{"compound": "amorphous oxide of Ga and Zn in the atomic ratio 1:5", "system": "Zn atom (neighbours O at 1.92, 1.98, 2.02 and 2.06 Å; nearest metal Zn at 2.70 Å; 7.05 Å from the defect) at an O vacancy holding one H (charge 0; as H on metal; the missing O was bonded to 2 Ga and 1 Zn; nearest metals Ga at 1.9 Å, Ga at 2.1 Å, Zn at 2.5 Å, Zn at 2.8 Å and Zn at 2.8 Å)", "method": "LAK on r²SCAN geometries", "remark": "not checked against measurements; a learned potential made the glass; it may ionize in a larger cell; the isotropic part lacks core polarization; this form is never the stable one in HSE06", "A_iso(⁶⁷Zn) [MHz]": 8.6, "smallest-magnitude principal value of the ⁶⁷Zn hyperfine tensor [MHz]": 8.4, "zinc-67 principal hyperfine parameter A of intermediate magnitude [MHz]": 8.6, "largest-magnitude ⁶⁷Zn A-tensor principal component [MHz]": 8.9}